Simulation summary

When HfSSe/HfSe2 heterobilayer (top/bottom) in AbC/AcB stacking, upper layer Se-Hf-S bottom to top (sites lettered from the bottom, anions in capitals, strained to a common lattice) is calculated with optB86b-vdW (remark: not checked against measurements), the absolute VBM position (referenced to the vacuum above) is -5.434 eV and the E_CBM − E_vac (top side) is -5.121 eV.
We ran rev-vdW-DF2 with spin-orbit coupling on a bilayer of SnSSe (S-Sn-Se from the bottom) on SnSSe (Se-Sn-S from the bottom) in AcB CbA stacking (sites lettered from the bottom, anions in capitals) (remark: not checked against measurements) and found that its valence band maximum at the Γ point with respect to the top-surface vacuum level is -6.038 eV, its contribution of layer 1 from the bottom to the valence band maximum is 50 %, its contribution of layer 2 from the bottom to the valence band maximum is 50 %, its vacuum-aligned CBM at M (top-side vacuum reference) is -5.524 eV, its proportion of the conduction-band-edge state localised in layer 1 from the bottom is 50 % and its proportion of the conduction-band-edge state localised in layer 2 from the bottom is 50 %.
We ran DFT (LDA) on a 6-layer WSe2 film with stacking AbA BcB CaC BcB AbA BcB, lettered from the bottom (sites lettered from the bottom, anions in capitals) (remark: not checked against measurements) and found that its absolute VBM position (referenced to the vacuum above) is -5.040 eV and its E_CBM − E_vac (top side) is -4.100 eV.
When SnSSe/SnS2 heterobilayer (top/bottom) in AbC/BaC stacking, upper layer Se-Sn-S bottom to top (sites lettered from the bottom, anions in capitals, strained to a common lattice) is calculated with optB86b-vdW (remark: not checked against measurements), the absolute VBM position (referenced to the vacuum above) is -6.333 eV and the E_CBM − E_vac (top side) is -5.735 eV.
When PtSSe/SnS2 heterobilayer (top/bottom) in AbC/AcB stacking, upper layer Se-Pt-S bottom to top (sites lettered from the bottom, anions in capitals, strained to a common lattice) is calculated with rev-vdW-DF2 (remark: not checked against measurements), the absolute VBM position (referenced to the vacuum above) is -6.542 eV and the E_CBM − E_vac (top side) is -6.041 eV.
When a bilayer of GaSe-type GaInSe2 (Se-In-Ga-Se from the bottom) on ZrSe2 in AbC BaaB stacking (sites lettered from the bottom, anions in capitals, strained to a common lattice) is calculated with rev-vdW-DF2 (remark: not checked against measurements), the absolute VBM position (referenced to the vacuum above) is -5.677 eV and the E_CBM − E_vac (top side) is -5.093 eV.
When the ZrSSe/GaSe (top/bottom) heterobilayer, AbbA CbA, ZrSSe layer sequence Se-Zr-S from below (sites lettered from the bottom, anions in capitals, strained to a common lattice) is calculated with HSE06 on r2SCAN+rVV10 geometries (remark: not checked against measurements), the E_VBM relative to the top-surface vacuum level, at k = Γ + 0.18(K − Γ) is -6.158 eV, the contribution of layer 1 from the bottom to the valence band maximum is 86 %, the contribution of layer 2 from the bottom to the valence band maximum is 14 %, the vacuum-aligned CBM at M (top-side vacuum reference) is -4.963 eV, the proportion of the conduction-band-edge state localised in layer 1 from the bottom is 1 % and the proportion of the conduction-band-edge state localised in layer 2 from the bottom is 99 %.
When a bilayer of PtSSe (S-Pt-Se from the bottom) in AbC AcB stacking (sites lettered from the bottom, anions in capitals) is calculated with HSE06 on r2SCAN+rVV10 geometries (remark: not checked against measurements), the E_VBM relative to the top-surface vacuum level, at k = Γ + 0.23(K − Γ) is -5.300 eV, the contribution of layer 1 from the bottom to the valence band maximum is 60 %, the contribution of layer 2 from the bottom to the valence band maximum is 40 %, the conduction-band minimum E_CBM at fractional position 0.50 along Γ→M, with the vacuum level above set to zero is -3.906 eV, the proportion of the conduction-band-edge state localised in layer 1 from the bottom is 16 % and the proportion of the conduction-band-edge state localised in layer 2 from the bottom is 84 %.
When parallel AbC BcA-stacked bilayer CaBr2 (CdI2-type) (sites lettered from the bottom, anions in capitals) is calculated with DFT (LDA) (remark: not checked against measurements), the absolute VBM position (referenced to the vacuum above) is -7.545 eV and the E_CBM − E_vac (top side) is -3.138 eV.
We ran optB86b-vdW on an AbbA CbbC bilayer of GaSe-type In2SSe with an S/S interface, atomic planes Se-In-In-S-S-In-In-Se from the bottom (sites lettered from the bottom, anions in capitals) (remark: not checked against measurements) and found that its absolute VBM position (referenced to the vacuum above) is -5.919 eV and its E_CBM − E_vac (top side) is -4.750 eV.
We ran rev-vdW-DF2 with spin-orbit coupling on a van der Waals bilayer of MoSSe in AbA BcB registry with the S sides of its two S-Mo-Se layers facing each other (at +4% biaxial strain, sites lettered from the bottom, anions in capitals) (remark: not checked against measurements) and found that its valence band maximum at the Γ point with respect to the top-surface vacuum level is -4.743 eV, its contribution of layer 1 from the bottom to the valence band maximum is 46 %, its contribution of layer 2 from the bottom to the valence band maximum is 54 %, its conduction band minimum at K relative to the top vacuum level is -4.527 eV, its proportion of the conduction-band-edge state localised in layer 1 from the bottom is 100 % and its proportion of the conduction-band-edge state localised in layer 2 from the bottom is 0.00 %.
We ran rev-vdW-DF2 with spin-orbit coupling on a bilayer of WSiGeN4 (N-Si-N-W-N-Ge-N from the bottom) on MoSi2N4 in AbBcBbA BaAcAaB stacking (sites lettered from the bottom, anions in capitals, strained to a common lattice) (remark: not checked against measurements) and found that its E_VBM relative to the top-surface vacuum level, at k = Γ + 0.03(K − Γ) is -5.847 eV, its contribution of layer 1 from the bottom to the valence band maximum is 6 %, its contribution of layer 2 from the bottom to the valence band maximum is 94 %, its conduction band minimum at K relative to the top vacuum level is -4.499 eV, its proportion of the conduction-band-edge state localised in layer 1 from the bottom is 100 % and its proportion of the conduction-band-edge state localised in layer 2 from the bottom is 0.00 %.
When a parallel bilayer of H-WTe2 on SnS2 in AbC BcB stacking (sites lettered from the bottom, anions in capitals, strained to a common lattice) is calculated with DFT (LDA) (remark: not checked against measurements; rough, as the gap is nearly or fully closed), the absolute VBM position (referenced to the vacuum above) is -5.057 eV and the E_CBM − E_vac (top side) is -5.010 eV.
When a parallel bilayer of GaSe in AbbA BccB stacking (under a vertical pressure of 2 GPa, sites lettered from the bottom, anions in capitals) is calculated with DFT (LDA) (remark: not checked against measurements), the absolute VBM position (referenced to the vacuum above) is -5.477 eV and the E_CBM − E_vac (top side) is -4.050 eV.
When an antiparallel bilayer of MgCl2 in AbC AcB stacking (sites lettered from the bottom, anions in capitals) is calculated with HSE06 on r2SCAN+rVV10 geometries (remark: not checked against measurements), the E_VBM relative to the top-surface vacuum level, at k = Γ + 0.21(K − Γ) is -9.145 eV, the contribution of layer 1 from the bottom to the valence band maximum is 49 % and the contribution of layer 2 from the bottom to the valence band maximum is 51 %.
We ran rev-vdW-DF2 with spin-orbit coupling on a parallel bilayer of CdI2-type ZnBr2 on SnS2 in AbC AbC stacking (sites lettered from the bottom, anions in capitals, strained to a common lattice) (remark: not checked against measurements) and found that its valence band edge relative to the vacuum level above the top surface (at 0.28 of the distance from Γ to M) is -6.852 eV, its contribution of layer 1 from the bottom to the valence band maximum is 94 %, its contribution of layer 2 from the bottom to the valence band maximum is 6 %, its vacuum-aligned CBM at M (top-side vacuum reference) is -5.337 eV, its proportion of the conduction-band-edge state localised in layer 1 from the bottom is 98 % and its proportion of the conduction-band-edge state localised in layer 2 from the bottom is 2 %.
We ran DFT (LDA) on a bilayer of HfSSe (S-Hf-Se from the bottom) on ZrS2 in AbC AbC stacking (sites lettered from the bottom, anions in capitals, strained to a common lattice) (remark: not checked against measurements) and found that its absolute VBM position (referenced to the vacuum above) is -5.819 eV and its E_CBM − E_vac (top side) is -5.558 eV.
When ML PtS2 atop polar ML CuBiP2S6 (√3×√3 on 1×1 cells, rotated by 30°, the polar layer strained to fit, the polar layer's dipole towards PtS2, which lies on its side with the Cu) is calculated with HSE06 on r2SCAN+rVV10 geometries (remark: not checked against measurements), the valence band maximum relative to the vacuum above (at 0.47 of the way from Γ to M in the supercell's folded zone) is -6.352 eV, the contribution of layer 1 from the bottom to the valence band maximum is 88 %, the contribution of layer 2 from the bottom to the valence band maximum is 12 %, the conduction band minimum relative to the vacuum above (at 0.72 of the way from Γ to K in the supercell's folded zone) is -4.354 eV, the proportion of the conduction-band-edge state localised in layer 1 from the bottom is 3 % and the proportion of the conduction-band-edge state localised in layer 2 from the bottom is 97 %.